DFT results

With r²SCAN linear response, mean field, we obtain for K₂CuFeF₆ (Fm3̄m, No. 225) (transition: Néel) a mean-field Néel temperature T_N from linear-response theory of 32 K.
With DFT (PBEsol), we obtain for NdMg₂Pt₃In₃ (Amm2, No. 38) an energy to promote an f electron to empty band states (Hubbard-I limit) of 4.7 eV.
With DFT (PBEsol), we obtain for LaOsI (P3̄m1, No. 164) (compare: mixture) a volume calculated with the PBEsol functional of 31.41 Å^3/atom and an E_f (PBEsol) of -0.735 eV atom⁻¹.
Calculations on sodium hexafluoroniobate(V) (C2/m, No. 12) with r²SCAN+U yield a ΔHf of -3.38 eV atom⁻¹.
Calculations on DyPt2Sb (P63/mmc) with DFT (PBE) yield an atomic volume of 20.7 Å^3/atom.
With r2SCAN meta-GGA, we obtain for CoPt5P (P4/mmm) a crystallographic density Dx of 16.86 g/cm3 and an atomization energy per atom of 5.40 eV atom⁻¹.
With r2SCAN meta-GGA, we obtain for TaSiSb (P4/nmm, No. 129) a rigidity modulus of 104 GPa and a Young's modulus of 252 GPa.
With HSE06 hybrid DFT, we obtain for double perovskite strontium copper tungstate a calculated VBM–CBM gap of 3.68 eV.
With DFT (PBE), we obtain for Hf₅Ga₃ (P6₃/mcm, No. 193) a crystallographic density Dx of 11.56 g/cm3, an energy above the convex hull of competing phases of -12 meV atom⁻¹, an atomization energy per atom of 5.43 eV atom⁻¹ and a density of states at the Fermi level of 0.95 per eV per atom.
With DFT (PBE), we obtain for CsTl (I4/mmm, No. 139) an atomic volume of 52.9 Å^3/atom.
Calculations on CrSbS3 (Pnma) with r2SCAN meta-GGA yield a rigidity modulus of 29 GPa and a Young's modulus of 69 GPa.
Calculations on manganese(II) metaphosphate (C2, No. 5) with DFT (PBE) yield a calculated Eg (direct) of 3.06 eV.
With r2SCAN meta-GGA, we obtain for Rh₂BiTe (P6̄m2, No. 187) an atomic volume of 20.5 Å^3/atom.
With r2SCAN meta-GGA, we obtain for YbAs₂ (Cmcm, No. 63) an atomic volume of 21.0 Å^3/atom.
Calculations on MnFeO₂(OH)₂ (Fdd2, No. 43) with r²SCAN+U yield an energy above the convex hull of competing phases of 26 meV atom⁻¹.
Calculations on Cs₅Pb₃F₁₅ (R3m, No. 160) with r2SCAN meta-GGA yield a total magnetic moment per atom of 0.00 μB/atom.
Calculations on SrPrCrO₄ (I4mm, No. 107) with r²SCAN+U (remark: 4f moments left out) yield an E_AFM − EFM at the same geometry of -86.7 meV per magnetic atom, a Δ(E_AFM − EFM) per +1% volumetric strain of 3.76 meV per magnetic atom, a ratio of magnetic moment magnitudes, parallel to antiparallel spin order of 1.01, a relative volume difference between parallel and antiparallel spin alignments (parallel minus antiparallel) of 0.41 %, a proportion of the energy gain from antiparallel spin ordering removed by expanding the cell volume by 1% of 4.3 % and an energy difference EFM − E_AFM at the same geometry of 87 meV per magnetic atom.
With r2SCAN meta-GGA, we obtain for MgPd (P4/mmm) a bulk modulus of 105 GPa.
With r2SCAN meta-GGA, we obtain for ZrVSi (P4/nmm, No. 129) a K of 163 GPa, a rigidity modulus of 78 GPa and a Young's modulus of 202 GPa.
With r2SCAN meta-GGA, we obtain for V₃Re₄Si (Im3̄m, No. 229) a crystallographic density Dx of 14.16 g/cm3, an atomization energy per atom of 6.49 eV atom⁻¹ and a density of states at the Fermi level of 0.495 per eV per atom.
With r2SCAN meta-GGA, we obtain for the ordered In₀.₇₅Al₀.₂₅N (0 1 0) surface (Pmn2₁, No. 31) (against: water) an ionization potential (semilocal DFT) of 5.44 eV and a semilocal electron affinity χ = E_vac − EC of 4.47 eV.
With r2SCAN meta-GGA, we obtain for Hg2Pd3TiSe6 (P-3m1) a crystallographic density Dx of 8.03 g/cm3, an energy above the convex hull of competing phases of 11 meV atom⁻¹, an atomization energy per atom of 3.33 eV atom⁻¹ and a density of states at the Fermi level of 0.11 per eV per atom.
Calculations on InClF2 (P42/mnm) with r²SCAN+rVV10 yield an atomic volume of 17.2 Å^3/atom.
Calculations on Ba₂SnAs₂Se₆ (P3̄, No. 147) with HSE06 hybrid DFT yield a calculated VBM–CBM gap of 1.71 eV.